Within r2SCAN-D4/SMD//B3LYP-D4, HF-assisted hydrolysis of the Si–O bond in the SiO2 cluster model Si(OH)3-OSi(OH)3 in aqueous solution (3 added explicit waters, c(etchant) = 1 mol/L, along the associative path) (remark: this method missed its lab check) is found to have a relative Gibbs energy of the pre-reactive complex (25 °C, separated reactants as zero) of -1.3 kJ/mol, a free energy of TS1 with respect to the isolated reactants at 25 °C (Si–O formation with 2 H transfers) of 68.6 kJ/mol, a free energy of the adduct intermediate relative to the isolated reactants at 25 °C of 61.5 kJ/mol, a free energy of the second transition state (Si–O bond breaking and 2 hydrogen transfers) with respect to the isolated reactants at 25 °C of 70.2 kJ/mol and a ΔG of the product complex vs. separated reactants (25 °C) of 22.0 kJ/mol.
a free pair of neutral sodium and selenium atoms (zero of energy at infinitely separated atoms, lowest electronic state obtained) was studied in scalar-relativistic LDA (remark: not checked against measurements), where its interaction energy at a separation of 0.2 Å equals 7167.0 eV, its interaction energy at a separation of 0.25 Å equals 4532.2 eV, its interaction energy at a separation of 0.3 Å equals 2969.4 eV, its interaction energy at a separation of 0.35 Å equals 2013.5 eV, its interaction energy at a separation of 0.4 Å equals 1409.4 eV and its interaction energy at a separation of 0.45 Å equals 1018.1 eV.
Within r2SCAN+rVV10, an isolated slab with 16 metal-atom layers built from bulk ferroelectric Pca21 HfO2 in the (101) orientation (without surface passivation, polar axis along [001], surfaces designated by the film's polarization as cut) (remark: not checked against measurements; the film left that phase as it relaxed, and what it became depends on the search; the phase may yet survive in DFT; a lower form may have been missed) is found to have an effective coordination number (ECoN) of cation layer 7 from the positive polar face of 6.6, an effective coordination number (ECoN) of cation layer 8 from the positive polar face of 6.5, an effective coordination number (ECoN) of cation layer 9 from the positive polar face of 6.7, an effective coordination number (ECoN) of cation layer 10 from the positive polar face of 6.8, an effective coordination number (ECoN) of cation layer 11 from the positive polar face of 6.8 and an effective coordination number (ECoN) of cation layer 12 from the positive polar face of 6.8.
the BOC(CH3)(CHC(CH3)(O)) surface species on Ir(211) was studied in rev-vdW-DF2, where its q_Bader(ads) equals 0.07 e, its change in work function due to adsorption of one adsorbate per 1.09 nm² equals -1.17 eV and its highest harmonic wavenumber of the adsorbate equals 3063 cm⁻¹.
Within ωB97M(2)//PBE0-D3(BJ), the gas-phase reaction Ni(CO)3(NMe3) → Ni(CO)2(NMe3) + CO (remark: this method missed its lab check) is found to have a bond-breaking enthalpy at 298 K of 141.9 kJ/mol.
gaseous InCl3(py) (name: trichloro(pyridine)indium) was studied in PBE0-D3(BJ)//ωB97X-D3(BJ) (remark: not checked against measurements), where its first vertical ionization energy equals 10.15 eV, its adiabatic IP equals 9.50 eV, its VEA equals 0.88 eV, its adiabatic electron affinity equals 1.41 eV and its VDE of the anion equals 1.77 eV.
Within r2SCAN+rVV10, the reaction P-O + H2 → P-H + H-O of one molecule with one P-O bond in Si32P4O74 model of phosphosilicate glass with one phosphorus atom per eight silicon atoms (at one 1.55 Å bond picked for a low transition state, with the attacked P bonded to 4 O, and the leaving O to 1 P and 1 Si at an angle of 147° to the bond, before the molecule comes) (remark: the glass is a bond-switching model) is found to have a Bader charge on P at the site of attack of 3.77 e and a QTAIM charge of the leaving O atom of -1.60 e.
monoclinic (P21/c) HfO2 with Gd on 3.12% of the cation sites and Nb on 3.12% of the cation sites (stress-free, one quasi-random Hf30GdNbO64 cell) was studied in LDA (remark: not checked against measurements), where its relative energy (polar Pca2_1 phase = 0) equals -44.9 meV per formula unit.